the Al$_{x}$Ga$_{1-x}$Sb (x = 0.875)/InP$_{1-x}$Sb$_{x}$ (x = 0.5) heterojunction on Al$_{0.875}$Ga$_{0.125}$Sb(001) was studied in HSE06 + SOC, where its conduction-band offset (InP$_{0.5}$Sb$_{0.5}$ minus Al$_{0.875}$Ga$_{0.125}$Sb) equals -0.937 eV, its valence-band offset (Al$_{0.875}$Ga$_{0.125}$Sb minus InP$_{0.5}$Sb$_{0.5}$) equals -0.051 eV, its theoretical bandgap of Al$_{0.875}$Ga$_{0.125}$Sb equals 1.470 eV and its theoretical bandgap of InP$_{0.5}$Sb$_{0.5}$ equals 0.482 eV.